First-principles data

crystal & system & functional & remark & reaction energy per molecule (from the uncoated surface and the gas, negative if favourable) [eV] \\
\hline
bare m-WO$_{3}$(001) surface & ordered monolayer of the thiol C6H5F9S (R-SH → RS* + H*, R = 1H,1H,2H,2H-perfluorohexyl, H* on a surface anion), coverage 3.69 molecules nm⁻², 2 per surface cell & r²SCAN+rVV10 on rev-vdW-DF2 geometries & not checked against measurements; protons moved, so the layer isn't quite the equation's product & -1.50 \\